compound & space group & system & method & remark & result \\
\hline
α-quartz SiO2(0001) with 9.7 F per nm² & - & band of the Si-F stretch of F bonded to Si (the higher in wavenumber of 2 such; one mode per cell), 1.4 nm² cell & DFT-PBEsol & not checked against measurements; rough, from few k-points & infrared intensity (per cell, summed over both in-plane directions) 570 km/mol \\
SiCl2I2 adsorbate on CoSi2(111), Si-terminated & - & - & rev-vdW-DF2 & - & zero-point energy change on adsorption 0.02 eV; net Bader charge on the adsorbate -0.01 e; work function change on adsorption (one adsorbate per 1.12 nm²) -0.11 eV; highest harmonic wavenumber of the adsorbate 563 cm-1 \\
hydroxylated bixbyite In2O3(111), with 3.4 bridging OH per nm² & - & band of the antisymmetric Mo-O stretch of O bonded to In and Mo (2 modes per cell) at the reacting site after the step O-H* + MoO2Cl2 → O-MoO2Cl* + HCl, 1.8 nm² cell & r²SCAN+rVV10 & the product may have lower forms & mean length of the stretching bonds 1.732 Å; Cartesian force constant between the bond's two atoms (along the bond) 40.0 eV/Å² \\
bare monoclinic HfO2(-111) & - & surface O atom (bonded to 2 Hf, and to Si of the adsorbate; 0.1 Å above the adsorbate-free surface's top heavy atom) beside reacted SiH3(NiPr2) (split into C6H16NSi (on O) and H (on Hf)), coverage 0.76 per nm² & r²SCAN+rVV10 & other products may be lower & shortest bond length O-Hf 2.16 Å; longest bond length O-Hf 2.19 Å; bond length O-Si (to the adsorbate) 1.65 Å \\
a-InGaZnO4 (low density, 5.24 g/cc) & - & Ga atom (bonded to 3 O and 1 H; to 4 O without the defect; 1.90 Å from the defect) at an O vacancy holding two H (charge +2; as one H on metal and a hydroxyl; the missing O was bonded to 2 Ga and 1 Zn; nearest metals Ga at 1.7 Å, Ga at 1.9 Å, In at 4.0 Å, Ga at 4.0 Å and Zn at 4.2 Å) & HSE06 on r²SCAN geometries & such values missed their lab check; a learned potential made the glass & quadrupole coupling C_Q of ⁷¹Ga 41.1 MHz \\
monoclinic (P21/c) ZrO2 with Sr on 3.12% of the cation sites and compensating vacancies on 1.56% of the O sites & - & clamped to the polar phase's (111) plane at +2% biaxial strain, in its own lowest orientation, one quasi-random Zr31SrO63 cell & r²SCAN+rVV10 & - & mean Bader charge of Sr 1.59 e; mean Bader charge of Zr 2.67 e; mean Bader charge of O -1.34 e \\
amorphous In-Ga-Zn-O (In:Ga:Zn = 1:1:4) & - & Zn atom (bonded to 4 O at 1.88 to 2.01 Å), quenched sample no. 2, free of defects & LAK on r²SCAN geometries & such values missed their lab check; a learned potential made the glass & quadrupole coupling C_Q of ⁶⁷Zn 15.8 MHz \\
amorphous In-Ga-Zn oxide (In:Ga:Zn = 2:1:3) & - & O atom (neighbours Ga at 1.93 Å (which has 4 O), Zn at 1.97 Å (4 O), Ga at 2.01 Å (5 O), Zn at 2.19 Å (5 O)), defect-free, quenched sample 2 & LAK ΔSCF on r²SCAN geometries & not checked against measurements; a learned potential made the glass & core-level O 1s binding-energy shift (relative to its element's mean in the defect-free film) 0.47 eV \\
amorphous TiO2 surface with an OH density of 4.1 nm⁻² & - & MoCl5 adsorbed on a full inhibitor layer of butanethiol (bound by BuSH + OH* → C4H9S* + H2O; 2.7 per nm²), less one molecule per cell,, surface cell area 1.46 nm², p = 10 Pa & transition-state theory on optB88-vdW//r²SCAN+rVV10 & not checked against measurements; one patch of a glass that a learned potential made; with estimated vibrations & log10 of the equilibrium fractional coverage by the intact molecule, ignoring reactions (400 °C) -1.6 \\
Co in fcc Ir at the Σ = 11 symmetric tilt boundary, GB plane (113), rotation axis [1-10] & - & substitutional at the most open Ir site, one solute per 0.86 nm² & DFT (r2SCAN) & this method missed its lab check & segregation energy from a substitutional site in bulk Ir (negative if bound) 0.07 eV \\
Si(001)-(2×1) surface terminated with hydrogen except at the reaction site & - & gain peak (mostly the antisymmetric deformation of CH3 bonded to Ge) in the infrared difference spectrum (after less before, reacting groups only, field normal to the surface, 20 cm-1 line width) of the step SiH3CH3(g) → SiH3* + CH3* (at neighbouring atoms of two dimers in one row (bare Ge and bare Ge)), 2.4 nm² supercell & r²SCAN+rVV10 & not checked against measurements; this method's intensities are noisy on Si and Ge, and weak ones by twofold or more; the product may have lower forms & infrared intensity gained (per cell, as that of one line of the same height) 2.0 km/mol \\
Pca2₁ Hf0.5Zr0.5O2 with 6.25% Al on cation sites, compensated by vacancies on 1.56% of O sites & - & film orientation (001), -1% biaxial strain, Hf15Zr15Al2O63 simulation cell, one quasi-random structure & r²SCAN+rVV10 & - & density 8.095 g/cm³; effective polar phonon frequency 295 cm-1 \\
gaseous CrCl4 & - & name: chromium tetrachloride & ωB97M-V without VV10//ωB97X-D3(BJ) & not checked against measurements & mean static electronic polarizability 14.4 Å³ \\
neutral Bi atom interacting with a second neutral Bi atom in vacuum & - & state: lowest found, ratio: interaction energy / unscreened nuclear repulsion energy & scalar-relativistic r²SCAN & not checked against measurements; lacks spin-orbit coupling, which matters here & screening function (2 Å apart) 0.000101; screening function (2.2 Å apart) 6.75e-06; screening function (2.4 Å apart) -3.96e-05; screening function (2.6 Å apart) -5.66e-05 \\
cyclo[CCHCHCHCH]* on Ru(10-15) & - & - & rev-vdW-DF2 & - & shortest bond from adsorbate C to surface Ru 2.02 Å; longest C-C bond length within the adsorbate 1.47 Å; C-H bond length within the adsorbate 1.09 Å \\
H2(ads) + I(ads) → HI(ads) + H(ads) on N/Ti-terminated TiN(100) & - & - & r²SCAN+rVV10//rev-vdW-DF2 & not checked against measurements & reaction energy (each species adsorbed separately) 1.97 eV \\
N(CH3)2 ligand loss from Mo(N(CH3)2)(NH2)* to give Mo(NH2)* and N(CH3)2* on the Mo/N-terminated β-Mo2N(001) surface & - & - & harmonic transition-state theory on r²SCAN+rVV10//rev-vdW-DF2 & the same calculation in rev-vdW-DF2 missed its lab check on barriers; the saddle has no imaginary mode on a rigid slab; an earlier saddle may be higher & log10 of the forward rate constant in s⁻¹ (200 °C) 0.1; log10 of the forward rate constant in s⁻¹ (300 °C) 2.3; log10 of the forward rate constant in s⁻¹ (400 °C) 3.9; log10 of the backward rate constant in s⁻¹ (300 °C, per site at unit coverages) 10.4 \\
hafnon (HfSiO4) & - & V_Si center, spin-polarized, total moment 2 μB at charge state 0 and 1 μB at charge state -1 & HISS & the same atoms are lower as another defect; from an extrapolated curve; such barriers missed their lab check, and real ones can be far lower & classical capture barrier from the configuration-coordinate curves (electron capture at charge 0) 1.97 eV; classical capture barrier from the configuration-coordinate curves (hole capture at charge -1) 0.48 eV \\
2H-AlN & - & (C_N + Ti_Al) complex, ground-state configuration in each charge state & DD-r²SCAN & its two charges lie on unlike sites or axes; not checked against measurements & transition level above valence band (0/-1) 5.16 eV; pressure coefficient of the transition level's height above the valence band (0/-1) 19 meV/GPa; pressure coefficient of the transition level's depth below the conduction band (0/-1) 24 meV/GPa \\
V_O near the a-Al2O3/a-InGaZnO4 interface & - & 1.2 Å into the amorphous Al2O3 from interface 1, total charge +1, reaction: H in the O vacancy → the vacancy + H on a nearby anion & HISS & one path at one site in one model; the products have a lower arrangement; not checked against measurements & reverse barrier 1.09 eV \\
neutral Sr atom interacting with a neutral Bi atom in vacuum & - & lowest-energy electronic solution found, classical scattering integral over the repulsive part of the pair potential, energy as E_CM & scalar-relativistic MP2 & not checked against measurements; less sure, as one determinant describes the pair poorly & momentum-transfer cross section (at 100 eV) 5.98 Å²; momentum-transfer cross section (at 300 eV) 3.71 Å²; momentum-transfer cross section (at 1000 eV) 2.08 Å²; momentum-transfer cross section (at 3000 eV) 1.13 Å² \\
initially bare Ge(100), with buckled dimers (p(2×2)), after adsorbing 7.8 F per nm² & - & removal of one surface atom as GeF2(g), 1.28 nm² cell & rev-vdW-DF2//r²SCAN+rVV10 & not checked against measurements; a rebuilt layer, which a real surface needn't reach; an upper bound & removal energy (at the easiest site found, with any ligands taken from the surface) 1.29 eV \\
gaseous InMe2(OAc) & - & name: (acetato)dimethylindium & binary-encounter-Bethe (BEB) theory on Hartree-Fock orbitals with an ωB97M-V threshold & not checked against measurements & total electron-impact ionization cross section at 70 eV 16.2 Å²; total electron-impact ionization cross section at 100 eV 16.2 Å²; total electron-impact ionization cross section at 200 eV 13.5 Å²; total electron-impact ionization cross section at 500 eV 8.28 Å²; total electron-impact ionization cross section at 1000 eV 5.12 Å² \\
perovskite superlattice with SrTiO3 and CaHfO3 layered parallel to the (111) plane & - & 3 and 1 cation planes in turn, stress-free, space group R3 & r²SCAN+rVV10 & not checked against measurements & mean bond length of Sr 2.717 Å; shortest bond of Sr 2.528 Å; effective coordination number of Sr 10.5; largest displacement of Sr from its ideal site 0.13 Å; mean bond length of Ca 2.457 Å; shortest bond of Ca 2.386 Å \\
gaseous Se(NEtMe)(OH) & - & name: (ethylmethylamido)(hydroxo)selenium & ωB97M-V//ωB97X-D3(BJ) & not checked against measurements; the ion is at best metastable & adiabatic ionization energy 7.68 eV \\
4H-SiC & No. 186 & (V_C + H_i) complex, ground-state configuration in each charge state & DD-r²SCAN & not checked against measurements & lowest principal value of the elastic dipole (positive if it expands the crystal) (charge +3, Fermi level at the valence band top) -1.6 eV; middle principal value of the elastic dipole (positive if it expands the crystal) (charge +3, Fermi level at the valence band top) 7.2 eV; highest principal value of the elastic dipole (positive if it expands the crystal) (charge +3, Fermi level at the valence band top) 9.1 eV \\
Ca-Zr co-doped wurtzite AlN with 8.33% Ca and 8.33% Zr on the cation sites & - & cell relaxed to zero stress, single Al40Ca4Zr4N48 SQS, all units switched together via the layered hexagonal phase & DFT (r2SCAN) & the same calculation in r2SCAN+rVV10 missed its lab check; real films switch at far lower fields & intrinsic coercive field from the path's steepest slope (forward) 25.2 MV/cm; intrinsic coercive field from the path's steepest slope (backward) 23.6 MV/cm \\
reaction cyclo[CH(Si)CHCHCHCH]* → (Cp)* + Si* on Si-terminated TaSi2(10-12) & - & - & harmonic transition-state theory on rev-vdW-DF2 & this method missed its lab check on barriers & log10 of the forward rate constant in s⁻¹ (200 °C) 3.2; log10 of the forward rate constant in s⁻¹ (300 °C) 5.1; log10 of the forward rate constant in s⁻¹ (400 °C) 6.5; log10 of the backward rate constant in s⁻¹ (300 °C, per site at unit coverages) 7.1 \\
Pt & Fm-3m & Ru on Pt's site at the intrinsic stacking fault on (111) & DFT (r2SCAN) & this method missed its lab check & change in the fault energy per 1% of sites (estimated for a dilute random solution) -2.7 mJ/m² \\
vapor-phase conversion of MoO2Cl2 and CO to MoOCl2 and CO2 via oxygen transfer & - & - & ωB97M-V//ωB97X-D3(BJ) & this method missed its lab check on transition metals' reaction enthalpies & reaction enthalpy at 298 K 28.2 kJ/mol; Gibbs energy of reaction at 100 °C and 1 bar 22.6 kJ/mol; Gibbs energy of reaction at 200 °C and 1 bar 21.4 kJ/mol; Gibbs energy of reaction at 300 °C and 1 bar 20.4 kJ/mol; Gibbs energy of reaction at 400 °C and 1 bar 19.5 kJ/mol \\
•Si≡Si_2O centre near the interface of Si(001)/SiO2/La:HfO2 & - & 0.4 Å into the Si from interface 4, the lower (001) face of Si against SiO2, total charge 0, reaction: Si• + H2 → Si-H + H & r²SCAN+rVV10 + transition-state theory with a kT/h prefactor & one path at one site in one model; the released atom ends up bonded, not free; the same calculation in HSE06 missed its lab check & log10 of the zero-point-corrected forward rate per second (at 125 °C) 1.2; log10 of the zero-point-corrected forward rate per second (at 400 °C) 6.2; log10 of the zero-point-corrected reverse rate per second (at 125 °C) -3.8; log10 of the zero-point-corrected reverse rate per second (at 400 °C) 3.3 \\
Al2O3 & - & recoiling O atom, corundum structure, bonded to 4 Al, 190-atom cell at 0 K, kicked about 3° off [10-10], 39° from pointing at a bonded neighbour, on a line that passes 0.2 Å from the O atom 2.9 Å ahead, one trajectory after a recoil of 56.3 eV & r²SCAN molecular dynamics & - & distance of the struck atom from its site (at 312.95 fs) 4.79 Å \\